PET-OMat-S (machine-learned potential) run on W2NbCN2 in Cm, #8, Cm order with 44% unlike pairs finished: energy relative to the ordered Pm structure = -4.958 meV per atom
PBEsol run on InBPAs in P2221 finished: energy relative to the ordered Pm structure = -4.166 meV per atom
SevenNet-l3i5 (machine-learned potential) run on TaSbO5 in P1, P1 order with 33% unlike pairs (remark: doubtful) finished: energy relative to the ordered Pm structure = -18.97 meV per atom
HSE06 run on Ga3AlSb4 in P1, #1, Cm order with 42% unlike pairs (remark: doubtful: it includes the strain energy of another functional's geometry) finished: energy relative to the ordered Pm structure = 0.010 meV per atom
PET-MAD-S 1.6 (machine-learned potential) run on Cd2SSe in Pmc2_1, #26, Pmc21 order with 25% unlike pairs finished: energy relative to the ordered Pm structure = 1.905 meV per atom
MACE-MPA-0+D3(BJ) (machine-learned potential) run on In3GaP3As in Imm2, #44, Imm2 order with 42% unlike pairs finished: energy relative to the ordered Pm structure = 0.119 meV per atom
MACE-MPA-0 (machine-learned potential) run on Mg4SSe3 in Cm, #8, Cm order with 46% unlike pairs finished: energy relative to the ordered Pm structure = -0.137 meV per atom
PBE run on MgZn3O4 in Cm, #8, Cm order with 46% unlike pairs finished: energy relative to the ordered Pm structure = -0.570 meV per atom
SCAN run on CdMgHg2STe3 in Amm2 (remark: doubtful: it includes the strain energy of another functional's geometry) finished: energy relative to the ordered Pm structure = -2.099 meV per atom
PET-MAD-S 1.6 (machine-learned potential) run on HfTi3Si4 in Pmc21 finished: energy relative to the ordered Pm structure = 6.562 meV per atom
PBE run on GaAlNAs in Cm, #8, Cm order with 50% unlike pairs (remark: doubtful: it includes the strain energy of another functional's geometry) finished: energy relative to the ordered Pm structure = -0.638 meV per atom
PBEsol run on MgZnO2 in Pmm2, P-4m2 order finished: energy relative to the ordered Pm structure = -2.066 meV per atom